Simulation summary

revPBE0 predicts that the Al_{Ga} defect in half-Heusler GaLiSi (sublattice concentration 1/16) has a computed width of the largest electronic gap close to E_F of 1.221 eV and a computed HOMO-LUMO gap of 1.221 eV. HSE gives the As_{S} defect in cubic Zn3HgS4 (P-43m, cubic) (sublattice concentration 1/16) a computed width of the largest electronic gap close to E_F of 1.583 eV and a computed HOMO-LUMO gap of 0.000 eV. B1WC gives cubic IrKCs2F6 (Fm-3m, cubic) a computed width of the largest electronic gap close to E_F of 4.311 eV and a computed HOMO-LUMO gap of 4.311 eV. DFT-LDA gives monoclinic AgY2NaSe4 (P2/m, monoclinic) a computed width of the largest electronic gap close to E_F of 1.462 eV and a computed HOMO-LUMO gap of 1.462 eV.